Simulation summary

CH2N(CH2)CH2C(CH2)O adsorbed on the Cu(111) surface
functional: optB88-vdW//rev-vdW-DF2
remark: the same calculation in rev-vdW-DF2 missed its lab check
formation energy (against CH4(g), H2O(g), NH3(g) and H2(g)): 6.56 eV

amorphous TiO2 with 4.1 OH/nm², full inhibitor layer of pyridine (bound by pyridine + H* → C5H6N*), surface cell area 1.46 nm², 1.4 molecules nm⁻²
functional: ωB97M-V//r²SCAN+rVV10
remark: r2SCAN+rVV10 missed its lab check on layers' densities and losses; one more molecule would fit; one patch of a glass that a learned potential made
mean reaction energy per molecule: -1.25 eV
reaction energy of putting back the most weakly held molecule: -1.05 eV

Mo in place of one Al atom 4.2 Å below the Al/Ni-terminated NiAl(110) surface
functional: r²SCAN+rVV10 on rescaled rev-vdW-DF2 geometries
remark: the same calculation in rev-vdW-DF2 missed its lab check on pure metals
substitution energy (Mo taken from solid Mo, Al returned to solid Al): 2.53 eV

a-InGaZnO (In:Ga:Zn = 2:2:1), O atom (bonded to 3 In at 2.07 to 2.11 Å), quenched structure 8, no defects
functional: r2SCAN meta-GGA
remark: such values missed their lab check; a learned potential made the glass
quadrupole coupling C_Q of ¹⁷O: 3.59 MHz
field-gradient asymmetry η: 0.59

non-crystalline Hf0.5Zr0.5O2 layer over a non-crystalline SiO2 underlayer, O atom (bonded to 1 Si at 1.61 Å and 1 Zr at 1.95 Å with an angle of 159°; 0.1 Å into the amorphous Hf0.5Zr0.5O2 from the interface) in a stack
functional: PBEsol ΔSCF on HSE06 geometries
remark: atoms' shifts narrowly missed their lab check; one small model of the interface
core-level O 1s binding-energy shift (relative to the mean line inside the amorphous Hf0.5Zr0.5O2): 0.08 eV
initial-state part of the O 1s shift (relative to the mean line inside the amorphous Hf0.5Zr0.5O2): -0.61 eV
final-state (screening) part of the O 1s shift (relative to the mean line inside the amorphous Hf0.5Zr0.5O2): 0.69 eV

a-InGaZnO (In:Ga:Zn = 4:1:1), O atom (bonded to 4 In; 2.64 Å from the defect) at interstitial H (charge -1; as H on metal; nearest metals Zn at 1.7 Å, In at 2.3 Å, In at 2.4 Å, In at 2.5 Å and In at 3.0 Å)
functional: LAK on r²SCAN geometries
remark: such values missed their lab check; a learned potential made the glass; usually not the lowest form at this charge; includes a lasting rearrangement of the glass
quadrupole coupling C_Q of ¹⁷O: -1.65 MHz

V_O + N near the interface of a-Al2O3 on a-InGaZnO4, a-Al2O3 side of interface 2, d = 0.4 Å
functional: r2SCAN meta-GGA
remark: one site in one model; a metastable level in HSE06; includes a wider rearrangement of the stack; the same calculation in HSE06 missed its lab check
transition level above valence band of amorphous InGaZnO4 (+3/+2): 0.68 eV
transition level above valence band of amorphous InGaZnO4 (+2/+1): 1.12 eV
transition level above valence band of amorphous InGaZnO4 (+1/0): 0.97 eV

reaction chain-C6* → CCCC* + C2* on Ni-terminated δ-Ni2Si(100) (axes b < a < c), chain-C6: a chain of bare carbon atoms
functional: RPBE//rev-vdW-DF2
remark: not checked against measurements
reaction energy (each species adsorbed separately): 0.50 eV

the reaction Ta(NH2)Cp(CO)* → TaCp(NH)(CO)* + H* on N-terminated ε-TaN(10-11)
functional: rev-vdW-DF2
remark: this method puts whole depositions too far uphill
reaction energy (each species adsorbed separately): -0.73 eV

SiH2 adsorbed on bare Si(100), with buckled dimers (p(2×2)), coverage 0.85 per nm², intact
functional: ωB97M-V//r²SCAN+rVV10
remark: the same calculation in r2SCAN+rVV10 missed its lab check
adsorption energy (negative if bound): -3.37 eV

alpha-aluminum oxide, pair made of the H interstitial and the H interstitial (H_i–H_i), charge 0, atom: O with 4 Al at 1.87 to 2.01 Å, 1.8 Å from the defect
functional: HSE06 ΔSCF on r²SCAN geometries
remark: such values missed their lab check
core-level O 1s binding-energy shift (relative to the perfect crystal): -0.06 eV

anatase TiO2 supercell of 8 formula units with 2 Al and 1 Mo substituting for Ti, stress-free Cm structure, most stable atomic arrangement found
functional: r²SCAN+rVV10
remark: not checked against measurements
largest displacement of O from its ideal site: 0.11 Å

L12 YPt3 in Pm-3m, r2SCAN structure
functional: r²SCAN + Boltzmann transport with a constant mean free path
remark: this method missed its lab check
ordinary weak-field Hall coefficient at 295 K (negative if electron-like): 3.05 ×10⁻¹⁰ m³/C

bare Ru(0001), ordered monolayer of the alcohol C12H26O (R-OH → RO* + ½ H2, R = dodecyl), 5.29 molecules per nm², 1 per cell
functional: r²SCAN+rVV10 on rev-vdW-DF2 geometries
remark: this kind of calculation missed its lab check; such changes were mostly too negative
change in work function on coating: -2.12 eV

ZnInGaO4 (indium gallium zinc oxide) in R3m, rhombohedral, Pb dopant on a Ga site (PbGa)
functional: r2SCAN meta-GGA
Bader charge of the Pb atom (defect charge +1): 2.12 e

zinc-blende ZnS, Ge dopant on a Zn site (GeZn), most favourable atomic arrangement for each defect charge
functional: HSE06 hybrid DFT
remark: not checked against measurements
relaxation volume (charge +1, Fermi level at the valence band top): 10.1 Å³
relaxation volume (charge +1, Fermi level at the conduction band bottom): 20.3 Å³
slope of the formation energy with tensile biaxial strain in the (001) plane (charge +1, Fermi level at the valence band top): -39 meV/%
slope of the formation energy with tensile strain under uniaxial stress along [110] (charge +1, Fermi level at the valence band top): -20 meV/%

interstitial H2 molecule in 1:3:6 amorphous In-Ga-Zn oxide (ratio In:Ga:Zn), EC − EF = 0 eV, reference: H2(g)
functional: HSE06 (relaxed in HSE06)
remark: a learned potential made the glass; not checked against measurements
standard deviation over sites beside voids of the formation energy (charge 0, where H2 stays whole): 0.11 eV

α-quartz SiO2 in P3221, C on O's site next to C on O's site, charge +1, spin 1/2, about C1 symmetry, nucleus: Si with 3 O at 1.59 to 1.60 Å and 1 C at 1.88 Å, 3.08 Å from the atom with the most spin
functional: r²SCAN on HSE06 geometries
remark: this charge is never the stable one
net spin on the atom (in its Voronoi cell): 0.042 electrons

hydroxylated monoclinic ZrO2(-111), with 4.5 bridging OH per nm², carrying the product of O-H* + Ru(EtCp)2 → O-Ru(EtCp)* + EtCpH, reaction Ru(EtCp)* + H2 → RuH(EtCp)* + H* (with that H on an atom that held the fragment), supercell area 1.33 nm², p_gas = 10 Pa
functional: transition-state theory on rev-vdW-DF2//r²SCAN+rVV10
remark: not checked against measurements; the precursor's own reaction is doubtful
log10 of the rate constant of the reaction from the adsorbed state in s⁻¹ (250 °C): 8.1

pristine iridium (111) substrate, surface Ir atom (bonded to 9 Ir, and to O of the adsorbate; 0.1 Å above the adsorbate-free surface's top heavy atom; one of 3 alike) beside intact adsorbed RuO4, adsorption density 0.98 nm⁻²
functional: r²SCAN ΔSCF on r²SCAN+rVV10 geometries
remark: its lab check passed, but had no case like this; at best metastable, as a reacted form is lower
core-level Ir 4f7/2 binding energy (from the Fermi level, calibrated to one measured line): 60.99 eV
core-level Ir 4f7/2 binding-energy shift (relative to the substrate's own line): 0.18 eV
initial-state part of the Ir 4f7/2 shift (relative to the substrate's own line): 0.18 eV
final-state (screening) part of the Ir 4f7/2 shift (relative to the substrate's own line): 0.00 eV

bare Co(0001), Cl atom (bonded to Hf, and to Co of the surface; one of 2 alike) of intact adsorbed HfCl4, coverage 1.19 per nm²
functional: r²SCAN+rVV10
bond length Cl-Hf: 2.45 Å
bond length Cl-Co (to the surface): 2.53 Å
height above the adsorbate-free surface's top heavy atom: 2.7 Å

NO(ads) on NiSi2(111) with Si termination
functional: r²SCAN+rVV10//rev-vdW-DF2
remark: the same calculation in rev-vdW-DF2 missed its lab check; the surface itself rearranges
adsorption energy (negative if bound): -1.42 eV
formation energy (against NH3(g), H2O(g) and H2(g)): 3.04 eV

a-InGaZnO (In:Ga:Zn = 2:1:1), Zn atom (neighbours O at 1.89, 2.11, 2.15 and 2.15 Å; H at 1.85 Å; nearest metal Ga at 2.89 Å; 1.85 Å from the defect) at an O vacancy holding two H (charge +2; as one H on metal and a hydroxyl; the missing O was bonded to 2 In and 2 Zn; nearest metals Zn at 1.9 Å, In at 2.2 Å, In at 2.2 Å, Zn at 2.6 Å and Zn at 3.5 Å)
functional: LAK on r²SCAN geometries
remark: such values missed their lab check; a learned potential made the glass; the sign means little, as η is near 1
quadrupole coupling C_Q of ⁶⁷Zn: 24.9 MHz
field-gradient asymmetry η: 0.96

reaction Co(acac)* → Co* + acac* on Co/Si-terminated CoSi(100), acac: acetylacetonate
functional: harmonic transition-state theory on rev-vdW-DF2
remark: this method missed its lab check on barriers; the saddle has no imaginary mode on a rigid slab; the barrier may be too low, as DFT didn't follow the whole path; a much lower path may exist
log10 of the forward rate constant in s⁻¹ (200 °C): -2.0
log10 of the forward rate constant in s⁻¹ (300 °C): 0.9
log10 of the forward rate constant in s⁻¹ (400 °C): 3.0
log10 of the backward rate constant in s⁻¹ (300 °C, per site at unit coverages): 5.0

pristine (110) facet of W, ordered monolayer of the carboxylic acid C13H26O2 (R-COOH → RCOO* + ½ H2, R = dodecyl), coverage 4.04 molecules nm⁻², 2 per surface cell
functional: rev-vdW-DF2
number of gauche bonds in the tails: 0 per cell
mean number of bonds to the surface: 2 per molecule
mean bond length from the molecule's O to the surface's W: 2.10 Å

β-phase ZrF4(100), reaction Zr(acac)* + 3 F* → Zr vacancy + ZrF3(acac)(g) at a top Zr atom (originally bonded to 6 F), 1.54 nm² supercell
functional: rev-vdW-DF2//r²SCAN+rVV10
remark: not checked against measurements
desorption energy of the etch product: 3.32 eV

pristine TiN(100), ordered monolayer of the sulfonic acid C12H26O3S (R-SO3H → RSO3* + ½ H2, R = dodecyl), coverage 3.2 molecules nm⁻², 2 per surface cell
functional: optB88-vdW on rev-vdW-DF2 geometries
remark: not checked against measurements
reaction energy per molecule (from the uncoated surface and the gas, negative if favourable): -4.20 eV

gas-phase reaction HfCpCl3 + Si(OH)3(Si(OH)3) → Hf(Si(OH)3)CpCl2 + SiCl(OH)3, second reactant: a molecular model of an oxygen vacancy, which is an Si-Si bond; surface modeled: silica
functional: PW6B95-D3(BJ)//ωB97X-D3(BJ)
remark: not checked against measurements; the saddle lies below the separated products; another of the model's groups binds in the highest saddle, which may lie too low; a far lower saddle may exist
activation enthalpy at 298 K (from separated reactants, singlet path): 30.3 kJ/mol

amorphous InZnO_x (In/Zn = 1/1), O atom (neighbours In at 2.12 Å (which has 5 O), In at 2.24 Å (6 O), In at 2.26 Å (5 O), In at 2.30 Å (6 O); 6.18 Å from the defect) at an O vacancy holding one H (charge 0; as H on metal; the missing O was bonded to 2 In and 2 Zn; nearest metals In at 2.0 Å, Zn at 2.1 Å, In at 2.2 Å, Zn at 2.3 Å and Zn at 3.0 Å)
functional: HSE06 on r²SCAN geometries
remark: not checked against measurements; a learned potential made the glass; it may ionize in a larger cell; this form is never the stable one in HSE06
isotropic ¹⁷O hyperfine coupling: -58.5 MHz
principal ¹⁷O hyperfine value (smallest in size): -45.8 MHz
principal ¹⁷O hyperfine value (middle in size): -46.5 MHz
principal ¹⁷O hyperfine value (largest in size): -83.2 MHz

hexagonal gallium nitride, pair made of a Fe dopant on a Ga site and a Ga vacancy defect (FeGa–VGa), charge -2, spin 3, about C1 symmetry, nucleus: Fe with 4 N at 1.84 to 2.00 Å, part of the defect and with the most spin
functional: HSE06 hybrid DFT
remark: transition-metal guests' couplings missed their lab check; the orbital term is left out, and may be large
principal ⁵⁷Fe hyperfine value (smallest in size): -10.6 MHz
principal ⁵⁷Fe hyperfine value (middle in size): -11.4 MHz
principal ⁵⁷Fe hyperfine value (largest in size): -12.2 MHz
core-polarization part of the isotropic ⁵⁷Fe hyperfine coupling: -22.3 MHz

amorphous InGaO_x (In/Ga = 1/2), O atom (bonded to 1 In and 2 Ga; 3.57 Å from the defect) at interstitial H (charge -1; as a hydroxyl; nearest metals Ga at 2.3 Å, Ga at 2.6 Å, Ga at 2.7 Å, In at 2.8 Å and Ga at 3.1 Å)
functional: r2SCAN meta-GGA
remark: such values missed their lab check; a learned potential made the glass; metals trap two of the electrons, and in HSE06 such forms are almost never as stable as charge +1; includes a lasting rearrangement of the glass; the sign means little, as η is near 1
quadrupole coupling C_Q of ¹⁷O: 3.32 MHz
field-gradient asymmetry η: 0.93

Ti5Si3 (pentatitanium trisilicide) in P63/mcm, hexagonal, (10-10) slab, outer planes as cut: Ti2/Ti2/Si2/Si2 at depths of 0.0/0.5/0.9/2.3 Å
functional: optB88-vdW//rev-vdW-DF2
remark: not checked against measurements
work function: 3.9 eV
observed: Ti5Si3 (P63/mcm): work function = 3.71 eV